crystal, system, theory, remark, result
"NF3 on hydroxylated β-phase Ga2O3(010), 5.8 terminal and 5.8 bridging OH per nm²", 0.73 intact molecules per nm², rev-vdW-DF2//r2SCAN+rVV10, "not checked against measurements; at best metastable, as a reacted form is lower in r2SCAN+rVV10", adsorption energy (negative if bound) -0.23 eV
MoI4 on the Si-terminated tetragonal MoSi2(112) surface at an initial I coverage of 5.6 atoms/nm², cell cross-section 1.24 nm^2, rev-vdW-DF2, this method missed its lab check on clean surfaces; the surface itself rearranges; an adsorbed state may be short-lived; the search may have missed a lower arrangement of the layer, adsorption energy E_ads (negative = bound) -0.53 eV
"I(ads) on TaSi2(10-12) (Si termination, Br precoverage 7.9 nm⁻²)", cell cross-section 1.53 nm^2, r2SCAN+rVV10//rev-vdW-DF2, "the same calculation in rev-vdW-DF2 missed its lab check on clean surfaces; the surface itself rearranges; the layer rearranges into a higher form than its reference, and a lower one may exist; an adsorbed state may be short-lived; the layer has a lower arrangement that the search missed; may include a further rebuilding of the surface", adsorption energy E_ads (negative = bound) -1.72 eV; change in adsorption energy relative to the clean surface (positive = weaker binding) 1.09 eV
adsorbed H2 on the aluminum-terminated (110) surface of Al3Ti already bearing 8.6 CH3 per square nanometer, cell cross-section 1.4 nm^2, r2SCAN+rVV10//rev-vdW-DF2, the same calculation in rev-vdW-DF2 missed its lab check on clean surfaces; the layer has a lower arrangement that the search missed; the layer is metastable, adsorption energy E_ads (negative = bound) -0.05 eV; change in adsorption energy relative to the clean surface (positive = weaker binding) 0.00 eV